Simulation summary

Compound & Method & Remark & Segregation energy from its most stable site in bulk Ru (negative if bound) [eV] \\
\hline
O diffusion along the (10-12)[1-210] symmetric tilt grain boundary in hcp Ru & PBEsol & the same calculation in r2SCAN missed its lab check & -1.33 \\